## AgInBi(010) surface (space group Imm2, No. 44), film 4.2 angstroms in thickness
DFT-PBEsol results
mean NN distance: 2.938 angstrom
z$_{max}$ − z$_{min}$ of the slab's atomic positions: 3.516 angstrom
separation of the closest pair of atoms: 2.927 angstrom

## NiFe(010) surface (space group Cmmm, No. 65), film 5.4 angstroms in thickness
DFT-PBE results
mean NN distance: 2.484 angstrom
z$_{max}$ − z$_{min}$ of the slab's atomic positions: 3.540 angstrom
separation of the closest pair of atoms: 2.471 angstrom

## MgCd$_2$SeTe$_2$(010) surface (space group Cm, No. 8), film 4.5 angstroms in thickness
DFT-r2SCAN results
mean NN distance: 2.618 angstrom
z$_{max}$ − z$_{min}$ of the slab's atomic positions: 2.985 angstrom
separation of the closest pair of atoms: 2.512 angstrom

## half-Heusler YAuPb(110) surface, film 11.9 angstroms in thickness
DFT-PBEsol results
mean NN distance: 2.883 angstrom
z$_{max}$ − z$_{min}$ of the slab's atomic positions: 10.18 angstrom
separation of the closest pair of atoms: 2.796 angstrom

## BaCaF$_4$(11$\bar{2}$0) surface (space group R$\bar{3}$m, No. 166), film 6.2 angstroms in thickness
DFT-PBEsol results
mean NN distance: 2.360 angstrom
z$_{max}$ − z$_{min}$ of the slab's atomic positions: 4.286 angstrom
separation of the closest pair of atoms: 2.246 angstrom

## In$_2$AlNSb$_2$(100) surface (space group I$\bar{4}$m2, No. 119), film 8.2 angstroms in thickness
DFT-PBEsol results
mean NN distance: 2.404 angstrom
z$_{max}$ − z$_{min}$ of the slab's atomic positions: 7.039 angstrom
separation of the closest pair of atoms: 2.113 angstrom

## Co$_2$NiSi$_6$(100) surface (space group Immm, No. 71), film 5.7 angstroms in thickness
DFT-PBE results
mean NN distance: 2.307 angstrom
z$_{max}$ − z$_{min}$ of the slab's atomic positions: 3.825 angstrom
separation of the closest pair of atoms: 2.296 angstrom

## HgCdSTe(11$\bar{2}$0) surface (space group R3m, No. 160), film 4.4 angstroms in thickness
DFT-r2SCAN results
mean NN distance: 2.557 angstrom
z$_{max}$ − z$_{min}$ of the slab's atomic positions: 3.100 angstrom
separation of the closest pair of atoms: 2.471 angstrom

## Fe$_3$CoNi$_3$(100) surface (space group Imm2, No. 44), film 6.2 angstroms in thickness
DFT-PBEsol results
mean NN distance: 2.383 angstrom
z$_{max}$ − z$_{min}$ of the slab's atomic positions: 4.857 angstrom
separation of the closest pair of atoms: 2.316 angstrom

## ZnAl$_2$(001) surface (space group Immm, No. 71), film 16.9 angstroms in thickness
DFT-PBEsol results
mean NN distance: 2.763 angstrom
z$_{max}$ − z$_{min}$ of the slab's atomic positions: 15.49 angstrom
separation of the closest pair of atoms: 2.746 angstrom

## Fe2S3 (space group R-3c), (0001) surface, 9.1 Å film
DFT-PBEsol results
remark: doubtful
mean NN distance: 2.146 angstrom
z$_{max}$ − z$_{min}$ of the slab's atomic positions: 8.358 angstrom
separation of the closest pair of atoms: 2.057 angstrom

## zinc-blende boron phosphide(110) surface, film 19.2 angstroms in thickness
DFT-PBEsol results
mean NN distance: 1.940 angstrom
z$_{max}$ − z$_{min}$ of the slab's atomic positions: 17.85 angstrom
separation of the closest pair of atoms: 1.888 angstrom

## PdNiSi$_2$(010) surface (space group P2$_1$/m, No. 11), film 3.4 angstroms in thickness
DFT-PBEsol results
mean NN distance: 2.215 angstrom
z$_{max}$ − z$_{min}$ of the slab's atomic positions: 1.525 angstrom
separation of the closest pair of atoms: 2.176 angstrom

## MoNi(110) surface (space group P4/mmm, No. 123), film 7.4 angstroms in thickness
DFT-PBEsol results
mean NN distance: 2.496 angstrom
z$_{max}$ − z$_{min}$ of the slab's atomic positions: 5.445 angstrom
separation of the closest pair of atoms: 2.474 angstrom

## SnGeSe2 (space group Pmc21), sheet, 2 layers
rev-vdW-DF2 results
mean NN distance: 2.634 angstrom
vertical height h between the lowest and highest atoms: 8.454 angstrom
average interlayer distance d: 5.611 angstrom

## rock-salt zirconium mononitride(001) surface, film 6.8 angstroms in thickness
DFT-PBEsol results
mean NN distance: 2.214 angstrom
z$_{max}$ − z$_{min}$ of the slab's atomic positions: 4.704 angstrom
separation of the closest pair of atoms: 2.146 angstrom

## indium monoselenide (InSe) (space group Pnnm, No. 58), (010) slab, film 22.1 angstroms in thickness
DFT-PBEsol results
mean NN distance: 2.679 angstrom
z$_{max}$ − z$_{min}$ of the slab's atomic positions: 19.38 angstrom
separation of the closest pair of atoms: 2.647 angstrom

## TiMg (space group Pm-3m), (110) surface, 9.4 Å film
DFT-PBEsol results
mean NN distance: 2.753 angstrom
z$_{max}$ − z$_{min}$ of the slab's atomic positions: 8.694 angstrom
separation of the closest pair of atoms: 2.631 angstrom

## Sc2S2Se (space group I-4m2), (100) surface, 5.7 Å film
DFT (LDA) results
mean NN distance: 2.410 angstrom
z$_{max}$ − z$_{min}$ of the slab's atomic positions: 6.476 angstrom
separation of the closest pair of atoms: 2.223 angstrom

## Cu$_4$TiS$_4$(001) surface (space group I$\bar{4}$2m, No. 121), film 15.7 angstroms in thickness
DFT-PBEsol results
mean NN distance: 2.283 angstrom
z$_{max}$ − z$_{min}$ of the slab's atomic positions: 13.25 angstrom
separation of the closest pair of atoms: 2.265 angstrom

## K$_4$HgP$_2$(11$\bar{2}$0) surface (space group R$\bar{3}$m, No. 166), film 14.0 angstroms in thickness
DFT-PBEsol results
mean NN distance: 2.843 angstrom
z$_{max}$ − z$_{min}$ of the slab's atomic positions: 11.23 angstrom
separation of the closest pair of atoms: 2.386 angstrom

## IrSn$_4$(110) surface (space group Ccce, No. 68), film 5.6 angstroms in thickness
DFT-PBE results
mean NN distance: 2.670 angstrom
z$_{max}$ − z$_{min}$ of the slab's atomic positions: 3.679 angstrom
separation of the closest pair of atoms: 2.612 angstrom

## Ta$_5$VC$_6$(100) surface (space group C2/m, No. 12), film 6.6 angstroms in thickness
DFT (LDA) results
mean NN distance: 2.115 angstrom
z$_{max}$ − z$_{min}$ of the slab's atomic positions: 4.525 angstrom
separation of the closest pair of atoms: 2.038 angstrom

## Si$_3$C$_2$Ge(100) surface (space group I$\bar{4}$m2, No. 119), film 8.1 angstroms in thickness
DFT-PBEsol results
mean NN distance: 1.955 angstrom
z$_{max}$ − z$_{min}$ of the slab's atomic positions: 8.037 angstrom
separation of the closest pair of atoms: 1.810 angstrom